Computed values

B2 PdCu [Pm-3m], -1% uniaxial strain along [110] by PBEsol => ⟨v_F⟩ 3.675 10⁵ m/s, free-carrier plasma energy averaged over all directions 6.018 eV, direction-averaged ρλ 8.407 10⁻¹⁶ Ω m², E(ε) − E(0) 0.521 meV per atom, applied uniaxial stress (σ > 0 for tension) -1.202 GPa
LiRhO2 [R-3m], on the lattice of LiCoO2 by PBEsol => lowest ω_opt(Γ) (< 0 if imaginary) 341.7 1/cm